Simulation summary

the aqueous cleavage of the B-N bond of B(NH2)(OH)-NHB(NH2)2 (a cluster model of boron nitride) by water, 3 further explicit waters, in pure water, associative path | ωB97M-V/SMD//B3LYP-D4 (remark: this method missed its lab check) | relative electronic energy of intermediate 3 (adduct, separated reactants as zero) -27.8 kJ mol⁻¹ | ΔE_elec of hydrogen-transfer TS4 relative to infinitely separated reactants -16.0 kJ mol⁻¹ | relative electronic energy of intermediate 4 (adduct, separated reactants = 0) -30.4 kJ mol⁻¹ | Eel(TS5, B–N cleavage) − Eel(separated reactants) -19.0 kJ mol⁻¹ | relative electronic energy of the product complex (separated reactants set to zero) -66.0 kJ mol⁻¹
hydrolytic Ge–O scission in aqueous acid (H3O⁺) of the Ge(OH)F2-OSiH3 cluster representing the oxide of SiGe, 3 further explicit waters, etchant at 1 mol/L, associative path | ωB97M-V/SMD//B3LYP-D4 (remark: this method missed its lab check; probably too high, as the hydronium must stay beside the bond) | relative electronic energy of intermediate 3 (adduct, separated reactants as zero) -41.1 kJ mol⁻¹ | ΔE_elec of TS4 (Ge–O cleavage) vs. separated reactants -23.2 kJ mol⁻¹ | relative electronic energy of the product complex (separated reactants set to zero) -42.0 kJ mol⁻¹